Calculations on monoclinic Ca4Ag5Zn2 (P2/m, no. 10) with DFT (r2SCAN) yield a V/N of 24 Å^3/atom. Calculations on tau-boride U2Co21B6 with DFT (r2SCAN) yield a ΔH_f of -0.2 eV atom⁻¹. With DFT (r2SCAN), we obtain for VRh2Zn (Fm-3m) an unscreened Drude plasma frequency ħω_p of 2.62 eV, a lowest plasmon excitation energy of 12.85 eV, a solar energy absorption of an opaque layer of 42 %, a luminous transmittance of a 10 nm thick film of 15 % and an average interband ε₂ between 800 and 2500 nm of 38. With r2SCAN+U, we obtain for trigonal CuCoCrF6 (P-31c, no. 163) an E_above_hull of 111 meV/atom and a density ρ of 4.48 g/cm³. With r2SCAN+rVV10, we obtain for UH2Br2 (C2/m) a J_s of 0.26 T. Calculations on orthorhombic PdAu2In6 (Immm, no. 71) with DFT (r2SCAN) yield a B_0 of 78 GPa. Calculations on ScRu2Ge (P4/mmm) with DFT (r2SCAN) yield a mean Bader charge on scandium atoms of 1.50 e, a mean Bader charge on ruthenium atoms of -0.75 e and a mean Bader charge on germanium atoms of 0.00 e. With r2SCAN+rVV10, we obtain for C7H7BrN2O (P-1) a mean Bader charge on carbon atoms of 0.47 e, a mean Bader charge on hydrogen atoms of 0.19 e, a mean Bader charge on oxygen atoms of -1.22 e, a mean Bader charge on nitrogen atoms of -1.34 e and a mean Bader charge on bromine atoms of -0.73 e. Calculations on cubic NbSb (P213, no. 198) with DFT (r2SCAN) yield a ΔH_f of -0.2 eV atom⁻¹. With DFT (r2SCAN), we obtain for trigonal LaAlMoO6 (P312, no. 149) a calculated bandgap of 2.6 eV. Calculations on orthorhombic SmFeC2 (Amm2, no. 38) with DFT (r2SCAN) yield a stiffness coefficient c11 of 218 GPa, a stiffness coefficient c12 of 54.1 GPa, a stiffness coefficient c13 of 78.3 GPa, a stiffness coefficient c22 of 356 GPa, a stiffness coefficient c23 of 120 GPa and a stiffness coefficient c33 of 291 GPa. With r2SCAN+rVV10, we obtain for hexagonal ordered W0.5Mo0.5TeSe (P-6m2, no. 187) a band gap pressure coefficient of 35.8 meV/GPa, a calculated band gap volume deformation potential of -1.31 eV, a calculated direct band gap deformation potential ∂E_g,dir/∂ln V of -1.31 eV and a bulk modulus under hydrostatic loading of 36.6 GPa. Calculations on tetragonal YSc2InN (P4/mmm, no. 123) with DFT (r2SCAN) yield a stiffness coefficient c11 of 202 GPa, a stiffness coefficient c12 of 67.0 GPa, a stiffness coefficient c13 of 44.9 GPa, a stiffness coefficient c33 of 221 GPa, a stiffness coefficient c44 of 73.9 GPa and a stiffness coefficient c66 of 97.9 GPa. Calculations on orthorhombic Rh5GeSi2 (Pbam, no. 55) with DFT (r2SCAN) yield a calculated bandgap of 0.0 eV. Calculations on C14H12N2O4 (P-1) with r2SCAN+rVV10 yield a H–O nearest-neighbor distance of 1.07 angstrom, a C–H nearest-neighbor distance of 1.08 angstrom, a C–O nearest-neighbor distance of 1.23 angstrom, a C–C nearest-neighbor distance of 1.33 angstrom and a C–N nearest-neighbor distance of 1.34 angstrom. Calculations on ScGaAl6 (Cmmm) with DFT (r2SCAN) yield an optical reflectivity R at 450 nm of 77 %, an optical reflectivity R at 550 nm of 76 %, an optical reflectivity R at 633 nm of 74 % and an optical reflectivity R at 650 nm of 74 %.